DFT results

LDA gives Al<sub>4</sub>Cu<sub>2</sub>PtIr (space group P3m1, No. 156) a density of states within about 0.2 eV of the Fermi energy of 0.290 states/eV per atom.